Simulation summary

transition-state theory on r²SCAN+rVV10 (no better than guessing on published processes) run on clean Cu(111) surface versus an a-Al₂O₃ surface with 7.2 OH groups per nm², initial uptake of trimethylaluminium after the inhibitor acetic acid (100 Pa; a full layer wherever it stays), p_precursor = 10 Pa (remark: this method missed its lab check on sticking probabilities; first steps on ideal surfaces, not a film's selectivity; one patch of a glass that a learned potential made; the limits are for a further step that takes 1 s or no time; the slab has a lower form; this approach missed its lab check on selectivity; uptake on Al2O3 is rough; uptake on Cu(111) is rough) finished: lower bound on the base-10 logarithm of the uptake rate on Cu(111) relative to Al₂O₃ at 150 °C = -3.1, upper limit of log10(R_Cu(111)/R_Al₂O₃) for uptake at 150 °C = 2.6
r²SCAN-D4//ωB97X-D3(BJ) run on reaction ReO₃H(g) → ReO₂H(g) + O(g) (remark: not checked against measurements; a ground state's spin is unsure) finished: bond dissociation energy at 0 K = 6.98 eV
ωB97M-V//ωB97X-D3(BJ) run on gaseous La(NH2)3, name: triamidolanthanum finished: La 6s character of the excess-electron orbital in the relaxed anion = 45 %, La 5d character of the excess-electron orbital in the relaxed anion = 13 %, contribution from outside the free atoms' occupied shells to the extra electron's orbital in the optimised anion = 39 %, √⟨r²⟩ of the excess-electron orbital at the anion's equilibrium structure = 3.7 Å
r2SCAN run on wurtzite gallium(III) nitride [P6₃mc], substitutional titanium on the gallium site, net charge +1 e finished: average Bader charge of 4 N atoms 1.9 Å from the defect center = -1.60 e, average Bader charge of 12 Ga atoms 3.2 Å from the defect center = 1.62 e, QTAIM charge of a single N atom 3.2 Å away from the defect centre = -1.62 e
transition-state theory on PBEsol run on isolated W adatom on Mo(110) whose top layer contains Co at a fraction of 1/4 (remark: not checked against measurements; the added element's arrangement is assumed; the prefactor is assumed, and may be tenfold off) finished: exchange frequency per pathway with a surface atom at 25 °C = 0.00026 s⁻¹, exchange frequency per pathway with a surface atom at 100 °C = 0.42 s⁻¹, exchange frequency per pathway with a surface atom at 250 °C = 1900 s⁻¹, exchange frequency per pathway with a surface atom at 400 °C = 200000 s⁻¹
PBEsol ΔSCF on r²SCAN+rVV10 geometries run on α-cristobalite SiO₂(101) surface with 4.9 single silanol groups per nm², N atom (in C6H18HfN3; bonded to 2 C and Hf; one of 3 alike) of the adsorbed product of the step O-H* + HfCp(NMe2)3 → O-Hf(NMe2)3* + CpH, surface concentration Γ = 0.61 nm⁻² (remark: its lab check passed, but had no case like this; the product may have lower forms) finished: N 1s core-electron binding energy (CEBE) from the adsorbate-free substrate's vacuum level on a scale anchored to one measured line = 403.30 eV
ωB97M-V//ωB97X-D3(BJ) run on product complex (PC) for the ligand exchange InF₃(g) + AlH₃(g) → InHF₂(g) + AlH₂F(g), multiplicity = 1 (remark: not checked against measurements) finished: ΔH_298 with respect to the isolated reactants = -377.0 kJ mol⁻¹
HISS run on zinc-blende GaAs [F-43m], Cr on Ga's site, net spin 3 μB at charge 0 and 4 μB at charge -1 (remark: such barriers missed their lab check, and real ones can be far lower) finished: Marcus barrier for conduction-band electron capture by the 0 charge state = 1.75 eV, Marcus barrier for valence-band hole capture by the -1 charge state = 0.23 eV
PBEsol ΔSCF on r²SCAN+rVV10 geometries run on clean Ru(0001) surface, Si atom (in C4H12N2Si; bonded to 2 N, and to 2 Ru of the surface) of reacted SiH2(NMe2)2 (split into C4H13N2Si (on Ru) and H (on Ru)), surface concentration Γ = 0.99 nm⁻² (remark: not checked against measurements; other products may be lower) finished: core-level Si 2p3/2 binding-energy shift (relative to Si bonded to 2 H and 2 N in gaseous SiH2(NMe2)2, after adding the adsorbate-free surface's work function) = -1.00 eV
RPBE ΔSCF on r²SCAN+rVV10 geometries run on clean Co(0001) surface, Si atom (bonded to N and 3 C) of intact adsorbed SiMe3(NMe2), surface concentration Γ = 1.19 nm⁻² (remark: not checked against measurements; the hole is probably overscreened in this small cell) finished: core-level Si 2p3/2 binding-energy shift (relative to Si bonded to N and 3 C in gaseous SiMe3(NMe2), after adding the adsorbate-free surface's work function) = 0.05 eV
RPBE on rescaled r²SCAN geometries run on nickel monoaluminide (NiAl) [Pm3̄m], suspended (100)-oriented film, 3 nm in thickness,, 21-layer slab, Al-terminated on both sides (remark: this method missed its lab check on elements' work functions) finished: electron work function = 3.85 eV
HSE06 on r²SCAN+rVV10 geometries run on P42/nmc-phase ZrO₂ whose cation sites are 3.12% Sr and whose O sites are 1.56% vacant, the vacancies compensating the dopant, coherent with the (111) plane of the polar phase at -2% biaxial strain, in its own most stable orientation, one SQS supercell (Zr₃₁SrO₆₃) (remark: the same calculation in r2SCAN+rVV10 missed its lab check) finished: relative energy with respect to the ferroelectric Pca2_1 film = -4.7 meV per formula unit
r2SCAN run on copper (Cu) [Fm3̄m], neutral monovacancy (remark: not checked against measurements) finished: formation energy = 1.16 eV
HSE06 ΔSCF run on HfO2/nitrided SiO2 on Si(001), Si atom (bonded to 2 O at 1.62 to 1.68 Å and 2 N at 1.67 to 1.72 Å; 1.5 Å into the amorphous SiO2 from the SiO2/HfO2 interface nearest the channel's upper face) in a stack (remark: atoms' shifts narrowly missed their lab check; one small model of the interface; the frozen core made Si's shifts 12% too large in test molecules; includes this model's interface dipole) finished: silicon 2p binding energy minus its average over the interior of the Si layer = 2.64 eV
r2SCAN run on the Σ11 (332)[1-10] symmetric tilt grain boundary in fcc Al finished: r_max of interstitial sites (site centre to nearest nucleus) = 2.29 Å
rev-vdW-DF2 run on Rh [Fm-3m], (211) surface (remark: not checked against measurements) finished: specific surface energy = 2.8 J/m²